Calculated properties

Formula	Symmetry	System	Method	Remark	Net moment [μB/atom]	experiment
TiAg5	P4/mmm	constrained to the HfAg5 lattice	r2SCAN+rVV10	-	0.23	-
Co6ZnGaPb4	P6/mmm	-	DFT-r2SCAN	doubtful: the cell isn't fully relaxed	0.79	-
ScCo2Sn	Fm-3m	P = 15 GPa	optB88-vdW+SOC	-	0.25	ScCo2Sn (Fm-3m) at ambient pressure: saturation moment per atom = 0.255 μB (at 4.2 or 5 K)
CoRhF6	R-3	-	r2SCAN-L	-	0.50	-